Ba2CuUO6 (I4/m, no. 87) by r2SCAN shifted to the HSE06 gap -> refractive index in the long-wavelength limit 2.13, ion-clamped dielectric constant 4.52, n at 589 nm 2.19, birefringence Δn at long wavelengths 0.088, birefringence at 589 nm 0.119, Abbe's number 21
NiVTe5 (Cmcm, no. 63) by r2SCAN+rVV10 -> magnetic moment 0.0 Bohr magnetons per atom
ZrFeIrAl (F-43m, no. 216) by r²SCAN -> atomic volume 15 Å³ per atom
ReGaSi (P4/nmm, no. 129) by r²SCAN -> hole eff. mass (ab plane) 0.25 m0, m*h,∥c 30 m0
SrMnRhP2 (I-4m2) by r²SCAN -> ρλ along the worst axis 56.4 ×10⁻¹⁶ Ω m²
Nb8Pt (I4/mmm, no. 139) by r²SCAN -> N_4d(EF) of Nb in states/(eV·Nb atom) 0.73, N_5d(EF) of Pt in states/(eV·Pt atom) 0.21
C19H16ClNO (P-1, no. 2) by r2SCAN+rVV10 -> atomic volume 10 Å³ per atom
KTl2Sc3F12 (R-3m) by r²SCAN -> atomic volume 17 Å³ per atom
LaMgGa3 (Cmcm, no. 63) by r²SCAN -> imaginary part of the interband dielectric function at 3 eV 15, imaginary part of the interband dielectric function at 5 eV 7.4
Ti2MnIr2AuAl2 (P-4m2) by r²SCAN -> G 90.8 GPa, Young's modulus E 239 GPa, Poisson ratio (ν) 0.31, ρ 11.4 g cm⁻³, bulk modulus 213 GPa, universal elastic anisotropy index 0.62
Na2CaGdF8 (I-4m2, no. 119) by r²SCAN -> magnetic moment 0.5 Bohr magnetons per atom
Ca(NH2)2 (P21/c) by GW (G₀W₀@r2SCAN) -> calculated band gap Eg 5.6 eV
RuO2F2 (P41212, no. 92) by HSE06 -> calculated band gap Eg 0.0 eV
Rb2TcCl6 (Fm-3m, no. 225) by r2SCAN+rVV10 -> electron density-of-states effective mass 3.3 m0, Nc at 300 K 1.5e+20 cm⁻³, energy separation to the next conduction band of the same spin 0.11 eV, effective mass of holes 2.5 m0, hole DOS effective mass 3.6 m0, effective valence band density of states (300 K) 1.7e+20 cm⁻³
Cs3As2Br6Cl3 (P-3m1, no. 164) by r2SCAN+rVV10 shifted to the HSE06 gap -> ordinary refractive index at 589 nm 2.33, real part of the refractive index for E ∥ c at 589 nm 2.32
PbGaIO6 (P312, no. 149) by r²SCAN -> atomic volume 14 Å³ per atom
V2Co9Zn (P4/mmm) by r²SCAN -> λ at the reflectance dip 460 nm, reflectance at the dip 62 %
YIr3Al2 (P6/mmm) by r²SCAN -> mean net atomic charge of Y from Bader analysis 1.86 e, mean net atomic charge of Ir from Bader analysis -2.00 e, mean net atomic charge of Al from Bader analysis 2.07 e
LaNiPt2Al4 (R-3m, no. 166) by r²SCAN (remark: metallic, and in good metals electrons carry most of the heat) -> bulk-to-shear modulus ratio 2.66, speed of longitudinal sound waves 4.50 km/s, transverse sound velocity 2.25 km/s, Debye velocity 2.53 km/s, Debye temperature 290 K, lower limit of lattice thermal conductivity 0.74 W m-1 K-1
Fe2Ni7 (P-31m, no. 162) by r²SCAN -> bare Drude plasma energy 6.23 eV, minimum unscreened plasma energy over polarizations 5.95 eV, lowest plasmon frequency 11.74 eV, plasmonic figure of merit −ε′/ε″ at 633 nm 0.47, solar absorptance of an opaque sample 30 %, fraction of daylight transmitted by a 10-nm-thick film 18 %
RhRuO4 (P21/c, no. 14) by HSE06 -> largest absolute integrated magnetization in any Ru atomic sphere 0.98 Bohr magnetons, largest absolute integrated magnetization in any Rh atomic sphere 0.41 Bohr magnetons
BiGeTe3 (C2/m) by r2SCAN+rVV10 -> imaginary part of the interband dielectric function at 0.5 eV 11, imaginary part of the interband dielectric function at 0.75 eV 16, imaginary part of the interband dielectric function at 1 eV 19, imaginary part of the interband dielectric function at 1.25 eV 30, imaginary part of the interband dielectric function at 1.5 eV 36, imaginary part of the interband dielectric function at 2 eV 49
SrAg2TiF8 (P2/m, no. 10) by HSE06 -> calculated band gap Eg 3.5 eV
Y2Ir3Pd2B4 (Fmmm, no. 69) by r²SCAN -> reflectance at a wavelength of 450 nm 37 %, reflectance at a wavelength of 550 nm 46 %, reflectance at a wavelength of 633 nm 51 %, reflectance at a wavelength of 650 nm 51 %